Computed values

Compound & Symmetry & Case & Method & Remark & Result \\
\hline
hydroxyl-covered α-Al2O3(0001) bearing 5.1 bridging and 5.1 terminal OH per nm² & - & O atom (bonded to C, and to Al of the surface) of intact adsorbed acetic acid, coverage 0.73 per nm² & HSE06 ΔSCF on r²SCAN+rVV10 geometries & not checked against measurements; a bond of the surface opens & O 1s BE shift (reference: O attached to C in AcOH vapor) 1.18 eV \\
monoclinic ZrO2 & P21/c & Sr on Zr's site next to a vacancy of O, charge +1, spin 1/2, on the O site with 3 Zr at a mean 2.09 Å, about C1 symmetry, nucleus: O with 4 Zr at 2.17 to 2.27 Å, 2.82 Å from the atom with the most spin & HSE06 hybrid DFT & this charge is never the stable one & ¹⁷O isotropic hyperfine coupling constant -4.22 MHz; ¹⁷O dipolar hyperfine coupling T (A∥ = a_iso + 2T) -3.56 MHz; ¹⁷O quadrupole coupling constant -0.87 MHz; electric field gradient asymmetry parameter 0.85; site spin magnetisation (Voronoi-cell integration) 0.019 electrons; spin-up minus spin-down s occupation in the atom's PAW sphere 0.001 electrons \\
a-In–Ga–Zn–O with cation ratio In:Ga:Zn = 1:3:6 & - & Zn atom (bonded to 4 O; 2.97 Å from the defect) at interstitial H (charge +1; as a hydroxyl; nearest metals Zn at 2.4 Å, Zn at 2.4 Å, Zn at 2.5 Å, Ga at 2.6 Å and Zn at 2.6 Å) & r2SCAN meta-GGA & not checked against measurements; a learned potential made the glass; without the cell's charged background, about 0.2 eV higher per unit of positive charge; with the core hole its sign may differ & Zn 1s binding energy shift in the initial-state approximation, relative to the Zn mean in the pristine film 0.08 eV; Zn 1s BE shift (initial state only, same atom, defective minus pristine) -0.17 eV \\
C & Fd-3m, #227 & pair made of a substitutional beryllium dopant and a native carbon interstitial, in its lowest form at each charge & r2SCAN meta-GGA & the spin is unsure & lowest eigenvalue of the elastic dipole tensor in charge state -2, with the Fermi level at the VBM (positive for lattice expansion) 7.1 eV; middle of the three eigenvalues of the elastic dipole P, charge state q = -2, Fermi level pinned at the VBM, P > 0 for expansion 42.8 eV; largest principal elastic dipole component, q = -2, Fermi level referenced to and set at the VBM (positive sign for lattice dilation) 68.1 eV \\
reaction NiCp(NO)(g) + 2 Al(CH3)3(g) + H2(g) → NiAl(s) + AlCp(g) + CO(g) + 1/2 N2(g) + 5 CH4(g) & - & - & ωB97M-V with measured sublimation enthalpies and rev-vdW-DF2's formation energy of the solid & this method missed its lab check & reaction enthalpy at 298 K -5.83 eV \\
4H-SiC & - & pair made of a carbon-on-silicon antisite defect and nitrogen incorporated on the carbon sublattice, in its lowest form at each charge & HSE06 hybrid DFT & not checked against measurements & change in charged-state formation energy at E_F = VBM, q = -1, hydrostatic ΔV/V = -1.5% -160 meV; change in charged-state formation energy at E_F = VBM, q = -1, hydrostatic ΔV/V = +1.5% 150 meV; change in defect formation energy at -2% biaxial strain in the (001) plane for charge state -1, with the Fermi level at the VBM -351 meV; change in defect formation energy at +2% biaxial strain in the (001) plane for charge state -1, with the Fermi level at the VBM 63 meV; ΔE_form (-1% strain, uniaxial stress ∥ [100], q = -1, E_F at VBM, most stable orientation) -241 meV; ΔE_form (+1% strain, uniaxial stress ∥ [100], q = -1, E_F at VBM, most stable orientation) -66 meV \\
amorphous In-Zn oxide (In:Zn = 2:1) & - & Zn atom (bonded to 4 O; 3.53 Å from the defect) at interstitial H (charge -1; as a hydroxyl; nearest metals Zn at 2.4 Å, Zn at 2.6 Å, In at 2.7 Å, In at 2.8 Å and In at 2.8 Å) & HSE06 on r²SCAN geometries & such values missed their lab check; a learned potential made the glass; it may ionize in a larger cell; metals trap two of the electrons, and in HSE06 such forms are almost never as stable as charge +1 & zinc-67 quadrupolar coupling C_Q 17.9 MHz \\
amorphous Ta3N5 & - & reaction Ta-N + H2S → Ta-SH + H-N of one molecule with one Ta-N bond, mean over 2 typical bonds & r²SCAN on r²SCAN+rVV10 geometries & the same calculation in r2SCAN+rVV10 missed its lab check on reaction energies; a learned potential made the glass; the search is unsure in glasses with a metal; many such bonds gave no path; at some sites the attacked bond doesn't fully break; at some sites it includes a lasting rearrangement of the glass & energy of the product minus that of the free molecule plus the empty glass 1.18 eV \\
polar orthorhombic Hf0.5Zr0.5O2 (space group 29) with a cation-site Ti fraction of 12.5% & - & clamped to the polar phase's (111) plane at +2% biaxial strain, in its own lowest orientation, one quasi-random Hf14Zr14Ti4O64 cell & DFT (PBEsol) & not checked against measurements & energy relative to the polar orthorhombic Pca2_1 film 0.0 meV per formula unit \\
SiO2 on the basal planes of 4H-SiC & - & C atom (bonded to 2 H at 1.08 to 1.09 Å and 2 Si at 1.95 to 1.98 Å; bonded to the added H; 0.7 Å into the amorphous SiO2 from the interface at the Si face (0001) of 4H-SiC) at interstitial H (charge 0; spin moment 1 μB; 1.2 Å into the amorphous SiO2 from the interface at the Si face (0001) of 4H-SiC) in a stack & PBEsol ΔSCF on HSE06 geometries & atoms' shifts narrowly missed their lab check; one small model of the interface; the mean of any spin-split line & C 1s CLS vs. the same atom with the defect absent -0.19 eV \\
gas-phase dissociation InCl2(NMe3) → InCl2 + NMe3 & - & - & CCSD(T)//ωB97X-D3(BJ) & not checked against measurements & bond dissociation energy (BDE) at 0 K 1.22 eV \\
zinc-blende GaSb & F-43m & Bi on Ga's site & DD-RSH-CAM & - & Bi–Sb nearest-neighbour bond length for charge +2 2.86 angstrom; Bi displacement from the ideal lattice site, charge state +2 0.14 angstrom; Bi–Sb nearest-neighbour bond length for charge +1 2.89 angstrom; Bi displacement from the ideal lattice site, charge state +1 0.05 angstrom; Bi–Sb nearest-neighbour bond length for charge 0 2.95 angstrom; Bi displacement from the ideal lattice site, charge state 0 0.67 angstrom \\
elementary step Cu(dmap)2* → Cu(CH3N(CH3)CH2C(CH3)O)(dmap)* + H* over Al-terminated θ-phase CuAl2(001) carrying 5.5 C2H5 nm⁻² & - & 1.83 nm² cell, dmap: 1-dimethylamino-2-propoxide & optB88-vdW//rev-vdW-DF2 & the same calculation in rev-vdW-DF2 missed its lab check on clean surfaces' barriers; the surface itself rearranges; the layer rearranges into a higher form than its reference, and a lower one may exist; the clean surface was searched harder than the layer & change in transition-state energy from the clean surface, with both energies relative to the gas 4.52 eV \\
manganese adatom on copper (110) & - & - & DFT (PBEsol) & the same calculation in r2SCAN+rVV10 missed its lab check on barriers & hopping diffusion barrier E_hop along the lowest-barrier direction 0.165 eV; hopping diffusion barrier along the second easiest direction 1.240 eV; E_a for exchange with a surface atom 0.244 eV \\
indium zinc oxide (amorphous, 5 In per 1 Zn) & - & O atom (bonded to 4 In at 2.14 to 2.35 Å), defect-free, quenched sample 7 & LAK on r²SCAN geometries & such values missed their lab check; a learned potential made the glass & ¹⁷O QCC (C_Q) 3.37 MHz \\
GaN(0001) with 75 % F coverage relative to top-layer Ga & - & ligand transfer F* + Hacac → acac* + HF, which hands acac to a top Ga atom (originally bonded to 3 N and 3 F), 1.40 nm² cell & RPBE//r²SCAN+rVV10 & not checked against measurements; the polar slab has an unscreened field & adsorption energy before reaction (negative if bound) -1.22 eV \\
an extra Ni atom in amorphous AlN & - & mean over cells' lowest sites & HSE06 on r²SCAN geometries & not checked against measurements; a learned potential made the glass; charge or spin leaves the guest in some cells & (0/1−) charge transition level above the VBM 2.95 eV \\
cyclo[C(CHCH)CH(O)CHCHCH]* + * → cyclo[C(CHC)CH(O)CHCHCH]* + H* over Rh(100) & - & - & r²SCAN+rVV10//rev-vdW-DF2 & the same calculation in rev-vdW-DF2 missed its lab check & activation energy from the adsorbed reactant 0.55 eV \\
rearranged form of bare C54-TiSi2(001), after adsorbing 0.6 O per nm² & - & reaction O(g) → O(surface), 1.57 nm² cell & RPBE//r²SCAN+rVV10 & not checked against measurements; a rebuilt layer, which a real surface needn't reach & cumulative average reaction energy up to this coverage, starting from zero -6.70 eV \\
non-crystalline InGaZnO4 & - & Zn atom (bonded to 4 O; 3.90 Å from the defect) (the lower in shift of 2 such) at an O vacancy holding one H (charge -1; as H on metal; the missing O was bonded to 2 In, 1 Ga and 1 Zn; nearest metals In at 1.8 Å, Zn at 1.9 Å, Ga at 2.3 Å, In at 2.6 Å and Zn at 3.0 Å) & r2SCAN meta-GGA & not checked against measurements; a learned potential made the glass; it may ionize in a larger cell; metals trap two of the electrons, and in HSE06 such forms are almost never as stable as charge +1; without the cell's charged background, about 0.2 eV higher per unit of positive charge; with the core hole its sign may differ & Zn 1s binding energy shift in the initial-state approximation, relative to the Zn mean in the pristine film -0.27 eV; Zn 1s BE shift (initial state only, same atom, defective minus pristine) -0.28 eV \\
hydroxylated (0001) slab of hexagonal La2O3 (OH coverage: 10.0 nm⁻²) & - & surface O atom (bonded to H and 2 La, and to Zr of the adsorbate; level with the adsorbate-free surface's top heavy atom) beside the adsorbed product of the step O-Zr(NMe2)3* + H2O → O-Zr(NMe2)2(OH)* + HNMe2 (earlier: Zr(NMe2)4 binds at O-H and loses NMe2 as HNMe2), coverage 0.83 per nm² & PBEsol ΔSCF on r²SCAN+rVV10 geometries & its lab check passed, but had no case like this; one of several forms of this termination; the surface is metastable, as it has a lower form; the product may have lower forms; a little less sure, as it converged slowly & O 1s core-level binding energy (CLBE, from the surface's pre-adsorption vacuum level, aligned to one measured peak) 534.71 eV \\
NH2NH adsorbed on the (0001) surface of ruthenium precovered with 2.9 tmm per nm² & - & 1.02 nm² cell, tmm: trimethylenemethane & optB88-vdW//rev-vdW-DF2 & the same calculation in rev-vdW-DF2 missed its lab check on clean surfaces & formation energy with NH3(g) and H2(g) as reference states 1.08 eV; weakening of adsorption relative to the clean surface (positive if weaker) 1.00 eV \\
gallium zinc oxide (amorphous, 2 Ga per 1 Zn) & - & O atom (bonded to 2 Ga and 1 Zn; 3.74 Å from the defect) at interstitial H (charge +1; as a hydroxyl; nearest metals Ga at 2.4 Å, Ga at 2.4 Å, Ga at 2.6 Å, Ga at 2.9 Å and Ga at 2.9 Å) & HSE06 on r²SCAN geometries & such values missed their lab check; a learned potential made the glass; includes a lasting rearrangement of the glass & ¹⁷O QCC (C_Q) 4.40 MHz \\
OsAl & Pm-3m, #221 & vanadium diffusing by the vacancy mechanism, starting from V on Os's site and a vacancy of Os, whose lowest pair has V moved to Al's site & r2SCAN meta-GGA & not checked against measurements; the host rearranges differently round the pair and the lone vacancy & solute–vacancy binding enthalpy at 0 K (positive when the pair is bound) 0.75 eV \\